PBE0 run on K2PtC2 [P-3m1], -2% biaxial strain in the (0001) plane (remark: doubtful: it includes the strain energy of another functional's geometry) finished: strain energy = 3.460 meV/atom
DFT-PBE run on antifluorite Mg₂Sn finished: lattice parameter along the a axis = 6.810 Å, ρ = 3.519 g cm⁻³, nearest-neighbor distance averaged over all atoms = 2.949 Å, shortest Mg–neighbor distance in the first coordination shell = 2.949 Å, longest Mg–X distance (X = first-shell neighbor) = 2.949 Å; vs experiment: a = 6.765 Å (300 K), density 3.66 g/cm³ (300 K)